Simulation summary

Calculations on Bi2Sr4O (I4mm, No. 107) with r2SCAN and r2SCAN+rVV10 (remark: signs depend on the cell's orientation) yield an electronic part of the linear electro-optic coefficient r13 of 0.51 pm/V, an electronic part of the linear electro-optic coefficient r51 of 0.56 pm/V and an electronic part of the linear electro-optic coefficient r33 of -0.41 pm/V.
With DFT (r2SCAN), we obtain for SiO2 (C2221, No. 20) (remark: signs depend on the cell's orientation) an electronic part of the linear electro-optic coefficient r41 of 0.15 pm/V, an electronic part of the linear electro-optic coefficient r63 of 0.15 pm/V and an electronic part of the linear electro-optic coefficient r52 of 0.15 pm/V.
With DFT (r2SCAN), we obtain for sulvanite NbCu3Se4 (remark: signs depend on the cell's orientation) an electronic part of the linear electro-optic coefficient r41 of 0.92 pm/V.
With r2SCAN and r2SCAN+rVV10, we obtain for CrO3 (Ama2, No. 40) (remark: signs depend on the cell's orientation) an electronic part of the linear electro-optic coefficient r51 of -2.15 pm/V, an electronic part of the linear electro-optic coefficient r13 of -1.38 pm/V, an electronic part of the linear electro-optic coefficient r42 of -0.22 pm/V, an electronic part of the linear electro-optic coefficient r33 of 0.12 pm/V and an electronic part of the linear electro-optic coefficient r23 of -0.21 pm/V.
Calculations on Cs3N4H12F3 (I-43d, No. 220) with DFT (r2SCAN) (remark: signs depend on the cell's orientation) yield an electronic part of the linear electro-optic coefficient r41 of -0.27 pm/V.
Calculations on ordered Mg0.5Zn0.5S (Pna21, No. 33) with DFT (r2SCAN) (remark: signs depend on the cell's orientation) yield an electronic part of the linear electro-optic coefficient r33 of -0.72 pm/V, an electronic part of the linear electro-optic coefficient r42 of 0.37 pm/V, an electronic part of the linear electro-optic coefficient r51 of 0.37 pm/V, an electronic part of the linear electro-optic coefficient r13 of 0.38 pm/V and an electronic part of the linear electro-optic coefficient r23 of 0.38 pm/V.
Calculations on ordered AgGaSe1.5S0.5 (C2, No. 5) with DFT (r2SCAN) (remark: signs depend on the cell's orientation) yield an electronic part of the linear electro-optic coefficient r12 of 2.16 pm/V, an electronic part of the linear electro-optic coefficient r32 of -1.62 pm/V, an electronic part of the linear electro-optic coefficient r43 of -1.60 pm/V, an electronic part of the linear electro-optic coefficient r61 of 2.08 pm/V, an electronic part of the linear electro-optic coefficient r63 of -1.71 pm/V and an electronic part of the linear electro-optic coefficient r52 of -1.72 pm/V.
With r2SCAN and r2SCAN+rVV10, we obtain for ordered CdTe0.875Se0.125 (F-43m, No. 216) (remark: signs depend on the cell's orientation) an electronic part of the linear electro-optic coefficient r41 of 4.75 pm/V.